Calculated properties

With optB88-vdW//r2SCAN+rVV10, we obtain for the reaction Cl* + SiH4 → H* + SiH3Cl on Si(100)-(2×1) with two Cl per dimer, one on each dimer atom (lateral cell area: 1.18 nm²) (remark: not checked against measurements; the gaseous product is hardly bound there) a reaction energy with the products still adsorbed, referenced to the separated reactants of 0.05 eV.
With HSE06-D3(BJ)//r2SCAN+rVV10, we obtain for the ligand transfer O* + NbCl5 → O-NbCl4* + Cl*, which hands Cl to a top Hf atom (originally bonded to 6 O) on pristine monoclinic HfO2(-111) (lateral cell area of 1.31 nm²) (remark: not checked against measurements; a higher saddle may lie on the way) an intrinsic activation energy (relative to the adsorbed reactant) of 0.36 eV, a transition state energy with respect to the separated reactants of -3.35 eV and a reverse barrier of 0.69 eV.
Calculations on the reaction Ge2H6(g) → Ge2H5* + H* (dissociative adsorption; Ge2H5 goes to the Ge atom and H to the Si atom) at neighbouring atoms of two dimers in one row (bare Si and bare Ge) on clean Si(001)-(2×1) surface (2.36 nm² slab cell) with transition-state theory on rev-vdW-DF2//r2SCAN+rVV10 (remark: r2SCAN+rVV10 missed its lab check on barriers) yield a common logarithm of the rate constant in s⁻¹ for the adsorbed reactant to cross the barrier at 800 °C of 10.4 and a common logarithm of the rate constant in s⁻¹ for the adsorbed reactant to cross the barrier at 1000 °C of 10.6.
With r2SCAN-D4//ωB97X-D3(BJ), we obtain for the gas-phase ion-pair formation e⁻ + MnI(CO)2 → Mn(CO)2⁺ + I⁻ + e⁻ (remark: not checked against measurements) a 0 K thermochemical limit for the reaction of 6.79 eV.
Calculations on an O atom (bonded to 1 In and 2 Ga; to 2 In and 1 Ga without the defect; 1.85 Å from the defect) at an O vacancy holding one H (charge +1; as H on metal; the missing O was bonded to 1 In and 2 Ga; nearest metals Ga at 1.5 Å, Ga at 2.0 Å, In at 2.5 Å, In at 3.2 Å and Ga at 3.6 Å) in a-InGaZnO4 (cooling rate 3 K/ps) with DFT-r2SCAN (remark: such values missed their lab check; a learned potential made the glass; includes a lasting rearrangement of the glass) yield a C_Q (e²qQ/h) of ¹⁷O of 5.80 MHz and a η (EFG) of 0.38.
With RPBE on r2SCAN geometries, we obtain for the generalized stacking fault at half of the 1/6[11-2] displacement on (111) in a random fcc Ir0.25Rh0.75 alloy (no solute enrichment or depletion) (remark: not checked against measurements) a generalized stacking fault energy of 484 mJ/m².
With HSE06 (relaxed in HSE06), we obtain for a V_O filled by one H in amorphous In-Zn-O, In:Zn = 1:5 (average over sites) (remark: a learned potential made the glass; not checked against measurements; leaves out levels buried in the valence band, so may be too shallow; some of its traps are shallow in r2SCAN, and may ionise in a larger cell) an ε_def − E_CBM (occupied Kohn-Sham level), q = -1 of -0.48 eV.
Calculations on a Ga atom (bonded to 4 O; 2.29 Å from the defect) at interstitial H (charge -1; as a hydroxyl; nearest metals Ga at 2.3 Å, Zn at 2.4 Å, Zn at 2.7 Å, Zn at 2.8 Å and In at 3.0 Å) in In-Ga-Zn oxide (amorphous, 1:3:6 metal atomic ratio) with DFT-r2SCAN (remark: such values missed their lab check; a learned potential made the glass; metals trap two of the electrons, and in HSE06 such forms are almost never as stable as charge +1) yield a ⁷¹Ga quadrupole coupling constant (C_Q) of -20.4 MHz and a η (EFG) of 0.32.
Calculations on an inhibitor layer of methoxytrimethylsilane (bound by SiMe3(OMe) + H* → SiC3H9* + CH4O) on methylated amorphous SiO2 as a model for SiOCH, with 2.8 Si–CH3 nm⁻² and 1.4 OH nm⁻² (lateral cell area: 1.45 nm²) with rev-vdW-DF2//r2SCAN+rVV10 (remark: r2SCAN+rVV10 missed its lab check on layers' densities and losses; another form might fill its gaps; one patch of a glass that a learned potential made; the slab may have a lower form; this layer may not form) yield a reaction energy per molecule for raising the grafting density from 0 to 0.7 nm⁻² of -0.43 eV and a reaction energy per molecule for raising the grafting density from 0.7 to 1.4 nm⁻² of 0.83 eV.
Calculations on a Zn atom (bonded to 4 O at 1.87 to 2.00 Å) in In-Ga-Zn oxide (amorphous, 5:1:3 metal atomic ratio) (quenched sample no. 2, free of defects) with HSE06 on r2SCAN geometries (remark: such values missed their lab check; a learned potential made the glass) yield a C_Q(⁶⁷Zn) of -23.0 MHz.
Calculations on acac_ad + HCOOH_ad → Hacac_ad + HCOO_ad on the (111) surface of Cu (Hacac: acetylacetone (enol), acac: acetylacetonate) with RPBE//rev-vdW-DF2 (remark: no saddle, as the path falls straight to the products) yield an E_max(proposed path) − ΣE(separately adsorbed reactants) of 0.27 eV.
With PBEsol ΔSCF on r2SCAN+rVV10 geometries, we obtain for an N atom (bonded to 2 C and Zr; one of 4 alike) of gaseous tetrakis(ethylmethylamido)zirconium (Zr(NEtMe)4) (gas phase, single molecule) (remark: its lab check passed, but lacked some of these elements) a N 1s ionization potential (IP, relative to vacuum, aligned to one experimental line) of 402.83 eV and a N 1s binding energy shift relative to N bonded to 3 H in gas-phase NH3 of -2.69 eV.
Calculations on the reaction [C5H7O2]* + TiCl4 → Cl* + [C5H7O2]TiCl3 at a full inhibitor layer of acetylacetone (enol) (bound by Hacac + NH2* → C5H7O2* + NH3; 3.4 per nm²) on a-Si3N4 with 4.3 NH2/nm² and 4.3 NH/nm² (lateral cell area: 1.16 nm²) with HSE06-D3(BJ)//r2SCAN+rVV10 (remark: not checked against measurements; its edge-sharing tetrahedra may be unusually reactive; one patch of a glass that a learned potential made; the slab has a lower form) yield a reaction energy with the products still adsorbed, referenced to the separated reactants of -1.34 eV and a ΔEr for non-interacting reactants going to non-interacting products of -0.30 eV.
Calculations on the reaction SiHCl2* → SiHCl* + Cl* on Si-terminated PtSi(011) (axes b < a < c) with r2SCAN+rVV10//rev-vdW-DF2 (remark: not checked against measurements) yield an energy change of the surface reaction, each species adsorbed on its own of -0.33 eV.
Calculations on the gas-phase ion-pair formation e⁻ + IrO2 → IrO⁺ + O⁻ + e⁻ with PBE0-D3(BJ)//ωB97X-D3(BJ) (remark: not checked against measurements; includes a large, rough spin-orbit shift) yield a 0 K thermochemical limit for the reaction of 13.19 eV.
With DFT-PBEsol, we obtain for polar orthorhombic (Pca21) Hf0.5Zr0.5O2 with Cr on 18.8% of the cation sites and compensating vacancies on 4.69% of the O sites (stress-free, one Hf13Zr13Cr6O61 SQS, monodomain, 1 = long axis, 3 = polarization direction with fluorite as the nonpolar reference) (remark: not checked against measurements) a stiffness tensor element c44 of 73 GPa, a stiffness tensor element c55 of 49 GPa and a stiffness tensor element c66 of 83 GPa.
Calculations on solid C3H6F5NOSi (SMILES C[N+]1(C)O[Si-]1(F)(F)C(F)(F)F) (molecular crystal, space group Pnma, 4 formula units per primitive cell) with rev-vdW-DF2 yield a ⟨Si–F⟩ of 1.614 Å, a ⟨Si–O⟩ of 1.675 Å, a ⟨Si–C⟩ of 1.941 Å, a ⟨Si–N⟩ of 1.904 Å, a shortest intermolecular F···C distance of 2.93 Å and a shortest intermolecular F···H distance of 2.57 Å.
With transition-state theory on optB88-vdW//r2SCAN+rVV10 (no better than guessing on published processes), we obtain for the initial uptake of MoOCl4 with no inhibitor on bare Mo(110) versus bare amorphous HfO2 (precursor at 10 Pa) (remark: r2SCAN+rVV10 missed its lab check on sticking probabilities; first steps on ideal surfaces, not a film's selectivity; one patch of a glass that a learned potential made; this approach missed its lab check on selectivity; uptake on Mo(110) may be too high; uptake on bare HfO2 may be too high) a log10 of the uptake rate on Mo(110) over that on bare HfO2 (250 °C) of 0.0, a log10 of the uptake rate on Mo(110) over that on bare HfO2 (400 °C) of 0.0 and a log10 of the uptake rate on Mo(110) over that on bare HfO2 (550 °C) of 0.0.
Calculations on the reaction Al(C2H5)2(Cp)* → Al(C2H5)2* + (Cp)* on Al-terminated RuAl(100) with harmonic transition-state theory on r2SCAN+rVV10//rev-vdW-DF2 (remark: the same calculation in rev-vdW-DF2 missed its lab check on barriers) yield a log10(k1/s⁻¹), forward step, T = 200 °C of 9.4, a log10(k1/s⁻¹), forward step, T = 300 °C of 10.1, a log10(k1/s⁻¹), forward step, T = 400 °C of 10.6, a log₁₀(k_−1/s⁻¹), reverse step, per site with θ = 1 for each reacting adsorbate, T = 300 °C of 9.9 and a base-10 logarithm of the reactive sticking coefficient at 300 °C of 0.0.
With HSE06 ΔSCF, we obtain for a Si atom (bonded to 4 O at 1.59 to 1.73 Å; 2.4 Å from the defect's centre; 1.5 Å into the amorphous SiO2 from the interface) at interstitial H (charge +1; 1.4 Å into the amorphous SiO2 from the interface) in a stack of SiO2/Si0.75Ge0.25(001) stack with the Si0.75Ge0.25 coherently strained to silicon (remark: atoms' shifts narrowly missed their lab check; one small model of the interface; the alloy is an ordered stand-in; the frozen core made Si's shifts 12% too large in test molecules) a Si 2p binding energy shift with respect to the same atom without the defect of 1.34 eV.
Calculations on the aqueous equilibrium [CoCl4(H2O)2]⁻ ⇌ [CoCl4(OH)]²⁻ + H2O + H⁺ with LC-ωPBE-D3(BJ)/SMD//B3LYP-D4 with no outer waters and a literature proton hydration energy (remark: the same calculation in ωB97M-V/SMD missed its lab check; the method's mean absolute error on like measurements is 4.1 log units; a closed shell was kept, though an open one is lower; a structure keeps a stray imaginary mode) yield a pKa (25 °C) of 6.9.
Calculations on an O atom (bonded to 1 In and 2 Zn at 1.86 to 2.10 Å) in non-crystalline In-Zn oxide of metal composition In:Zn = 2:1 (quenched sample no. 2, free of defects) with DFT-r2SCAN (remark: such values missed their lab check; a learned potential made the glass) yield a C_Q (e²qQ/h) of ¹⁷O of 4.50 MHz and a η (EFG) of 0.30.
With r2SCAN on r2SCAN+rVV10 geometries, we obtain for a surface O atom (bonded to H and 2 Al, and to Si of the adsorbate; donating 2 H bonds to O; 0.1 Å above the adsorbate-free surface's top heavy atom; one of 2 alike) beside the adsorbed product of the step O-H* + Si2Cl6 → O-Si(SiCl3)Cl2* + HCl (SiCl3 = trichlorosilyl) on hydroxylated α-Al2O3(0001), with 15.3 bridging OH per nm² (coverage 0.73 per nm²) (remark: the product may have lower forms) a net Bader charge of the oxygen atom in the ground state of -1.55 e, a Bader charge of O with the core hole (hole charge included) of -0.98 e and a peak-to-peak variation of the initial-state oxygen 1s shift among like atoms of 0.31 eV.
Calculations on splitting of surface-bound AlH(acac) into AlH* and acac* at Mo(110) (acac: acetylacetonate) with r2SCAN+rVV10//rev-vdW-DF2 (remark: this method puts whole depositions too far uphill) yield an energy change of the surface reaction, each species adsorbed on its own of 0.38 eV.
With PBE0-D3(BJ), we obtain for gaseous Ti(CH3CH(CH3)O)4 an electric dipole moment of 1.73 D, a highest occupied molecular orbital energy of -7.35 eV, a calculated ε_LUMO − ε_HOMO of 6.82 eV, an E_ZPE of 1031.5 kJ mol⁻¹ and a S⦵ at 298 K of 691 J/(mol K).
With ωB97M-V//ωB97X-D3(BJ), we obtain for gaseous Ru(acac)⁻ (anion of: (acetylacetonato)ruthenium) a spin degeneracy of the electronic ground state of 5.
With DFT-HSE06, we obtain for interstitial copper in rhombohedral AlF3 (remark: a lower state may be missing; this method missed its lab check on levels) a PL FWHM (300 K, electron capture, initial charge +2) of 0.90 eV.
With r2SCAN+rVV10 on rescaled r2SCAN geometries, we obtain for the N–vacancy complex in Ru [P63/mmc, No. 194] (N adjacent to 3 Ru) (remark: not checked against measurements) a binding energy of interstitial nitrogen to the vacancy excluding ZPE (positive for attraction) of 1.30 eV and an Eb(N–vacancy) for interstitial N (positive = bound, incl. r²SCAN ZPE) of 1.31 eV.
Calculations on Al(C2H5)I* dissociation to AlI* + C2H5* on Al3Ta(110)-Al with harmonic transition-state theory on optB88-vdW//rev-vdW-DF2 (remark: the same calculation in rev-vdW-DF2 missed its lab check on barriers; the saddle has no imaginary mode on a rigid slab) yield a log10(k1/s⁻¹), forward step, T = 200 °C of 3.7, a log10(k1/s⁻¹), forward step, T = 300 °C of 5.2 and a log10(k1/s⁻¹), forward step, T = 400 °C of 6.2.
With PBEsol ΔSCF on r2SCAN+rVV10 geometries, we obtain for a surface Ti atom (bonded to 8 Si, and to N of the adsorbate; 0.1 Å above the adsorbate-free surface's top heavy atom) beside intact adsorbed HNMe2 on clean C54 TiSi2(001) surface (0.64 nm⁻² coverage) (remark: its lab check passed, but had no case like this; the thin slab distorts; the surface is metastable, as it has a lower form) a ΔEB(Ti 2p3/2) relative to the substrate line of 0.64 eV.
Calculations on fcc-Ir(111)/B/fcc-Ir(111) with an interfacial B areal density of 6.9 nm⁻² (bottom-up stacking order, aligned close-packed rows, the two electrodes twinned with respect to each other) with DFT-r2SCAN (remark: an idealized interface) yield an average Bader charge per B atom in the interlayer of 0.39 e and a shortest B-Ir contact of 2.11 Å.
With r2SCAN+SOC + Boltzmann transport with a constant mean free path, we obtain for Pb3Sr2 [P4/mbm, No. 127] (r2SCAN-optimized geometry) (remark: the same calculation in r2SCAN missed its lab check) a 295 K ordinary Hall coeff. (low field, B along a, − for electrons, + for holes) of -0.649 ×10⁻¹⁰ m³/C, a low-field ordinary Hall coefficient RH at 295 K for B ∥ c of 11.7 ×10⁻¹⁰ m³/C and a direction-averaged ordinary low-field Hall coefficient RH at 295 K (negative for electrons) of 3.46 ×10⁻¹⁰ m³/C.